First-principles data

gas-phase reaction SiH2F2 → SiF2 + H2 by r²SCAN-D4//PBE0-D3(BJ) (remark: the same calculation in ωB97M-V missed its lab check on main-group barriers) => single-step activation enthalpy at 298 K 335.9 kJ/mol
amorphous In-Ga mixed oxide with a molar In-to-Ga ratio of 3:1, O atom (bonded to 4 In at 2.07 to 2.60 Å), defect-free, melt-quenched sample 1 by HSE06 on r²SCAN geometries (remark: such values missed their lab check; a learned potential made the glass) => ¹⁷O quadrupolar coupling constant C_Q 4.21 MHz
slab model of the monoclinic Hf$_{0.5}$Zr$_{0.5}$O$_2$ (110) surface (P21/c, free-standing, 5 cation layers), alternating Hf and Zr planes, bare surfaces by r²SCAN+rVV10 (remark: not checked against measurements) => magnitude of the in-plane cation off-centering relative to the anions at the slab center 0.023 angstrom, magnitude of the relative cation–anion displacement along the surface normal in the middle of the slab 0.004 angstrom
C$_2$H$_6$ on the (111) surface of copper by detailed balance with unit sticking on optB88-vdW//rev-vdW-DF2 (remark: the same calculation in rev-vdW-DF2 missed its lab check on binding energies) => log10 k$_{des}$ (s⁻¹) at 200 °C 11.1, log10 k$_{des}$ (s⁻¹) at 300 °C 11.4, log10 k$_{des}$ (s⁻¹) at 400 °C 11.6
monoclinic (P21/c) HfO2 with Al on 12.5% of the cation sites, Si on 6.25% of the cation sites and compensating vacancies on 3.12% of the O sites, stress-free, one quasi-random Hf26Al4Si2O62 cell by LDA (remark: not checked against measurements) => smallest of the three pseudocubic lattice parameters 5.016 angstrom, intermediate pseudocubic lattice parameter 5.035 angstrom, longest edge of the pseudocubic cell 5.226 angstrom
one N atom replacing one O atom in amorphous In-Ga-Zn oxide (In:Ga:Zn atomic ratio 1:1:2), O site, d(O–Ga) = 1.86, 1.88 Å and d(O–Zn) = 1.99 Å in the pristine structure, E$_F$ = E$_{CBM}$, chemical potentials from ½N$_2$ and ½O$_2$ by HISS (remark: a learned potential made the glass; not checked against measurements, and a related check on crystals missed; one site in one model) => formation energy in charge state -1 3.58 eV
ion-pair production in the gas phase (e + CH$_2$I$_2$ → CH$_2$I⁺ + I⁻ + e) by CCSD(T)//ωB97X-D3(BJ) (remark: not checked against measurements) => thermodynamic energy threshold E$_{thr}$ at 0 K 7.42 eV
cubic nickel monoaluminide (NiAl) (space group Pm$\bar{3}$m), free-standing 0.72 nm thick (100) film, 5-atomic-layer slab, Al termination on both surfaces, ordered H overlayer adsorbed on the upper one at a coverage of 6.1 atoms/nm², 300 K, current ∥ [011] by RPBE on rescaled r²SCAN geometries (remark: not checked against measurements; for the clean film: a slightly lower magnetic state may exist) => G$_{bal}$/G$_{bal}$,clean along the same crystal direction 0.669
reaction Al(CH3CH(CH2)CH3)2(N(CH3)2)* → Al(CH3CH(CH2)CH3)(N(CH3)2)* + CH3CH(CH2)CH3* on Al-terminated Al3Ta(110) by r²SCAN+rVV10//rev-vdW-DF2 (remark: this method puts whole depositions too far uphill) => reaction energy for separately adsorbed reactants and products 0.01 eV
amorphous Ga-Zn mixed oxide with a molar Ga-to-Zn ratio of 5:1, O atom (bonded to 2 Ga and 1 Zn; 3.89 Å from the defect) at an O vacancy holding two H (charge 0; as two H on metals; the missing O was bonded to 3 Ga; nearest metals Ga at 1.6 Å, Ga at 2.0 Å, Ga at 2.1 Å, Ga at 3.5 Å and Ga at 3.5 Å) by HSE06 on r²SCAN geometries (remark: such values missed their lab check; a learned potential made the glass) => ¹⁷O quadrupolar coupling constant C_Q 5.13 MHz
the gas-phase dissociative electron attachment e⁻ + NbF5 → NbF4⁻ + F by B2GP-PLYP-D3(BJ)//ωB97X-D3(BJ) (remark: not checked against measurements) => thermodynamic energy threshold E$_{thr}$ at 0 K 3.72 eV
amorphous In-Ga-Zn oxide (In:Ga:Zn = 3:1:2), O atom (bonded to 2 In and 1 Ga; 3.54 Å from the defect) at interstitial H (charge -1; as a hydroxyl; nearest metals Zn at 2.3 Å, Ga at 2.4 Å, Zn at 2.7 Å, In at 2.8 Å and Ga at 2.8 Å) by LAK on r²SCAN geometries (remark: such values missed their lab check; a learned potential made the glass; it may ionize in a larger cell; metals trap two of the electrons, and in HSE06 such forms are almost never as stable as charge +1; includes a lasting rearrangement of the glass) => ¹⁷O quadrupolar coupling constant C_Q -2.39 MHz
the aqueous cleavage of the Si-N bond of Si(NHSiH3)2(OH)-NHSiH3 (a cluster model of silicon nitride) by two HF, 3 further explicit waters, etchant at 1 mol/L, its parts already together, associative path by ωB97M-V/SMD//B3LYP-D4 (remark: this method missed its lab check) => E$_{el}$(reactant complex) − E$_{el}$(separated reactants) -45.1 kJ/mol, electronic energy change from the isolated reactants to the first TS (silicon–fluorine bond formation and hydrogen transfer) -30.5 kJ/mol, E$_{elec}$ rel. to isolated reactants (INT, adduct) -82.8 kJ/mol, E$_{el}$(TS2, Si–N cleavage) − E$_{el}$(separated reactants) -72.1 kJ/mol, electronic energy of the post-reaction complex with respect to the separated reactants -136.6 kJ/mol
bare amorphous InGaZnO4, C atom (in CH3; bonded to 3 H, and to Ga of the surface) of reacted GaMe3 (split into C2H6Ga (on O) and CH3 (on Ga)), coverage 0.86 per nm² by PBEsol ΔSCF on r²SCAN+rVV10 geometries (remark: not checked against measurements; one small patch, and a learned potential made the glass; other products may be lower) => C 1s BE shift relative to C coordinated to 3 H and one Ga in trimethylgallium (TMG) vapor -0.59 eV
gaseous ZrH2Cl, name: chlorodihydridozirconium by ωB97X-D3(BJ) (remark: a structure keeps a stray imaginary mode) => q$_{Hirshfeld}$(Zr) 0.60 e, Hirshfeld net atomic charge on each hydrogen -0.20 e, q$_{Hirshfeld}$(Cl) -0.21 e, Hirshfeld N$_α$ − N$_β$ for the Zr atom 0.98, Hirshfeld spin density on each hydrogen atom 0.00, Hirshfeld N$_α$ − N$_β$ for the Cl atom 0.02
coincidence interface of Mo(110) with Ti(0001), surface cell ratio 15:14, misorientation 0.4°, Ti strain ε1 = 1.4%, ε2 = -0.6% by r2SCAN (remark: an idealized interface; the partner has distorted) => shortest Mo–Ti interatomic distance across the interface 2.65 angstrom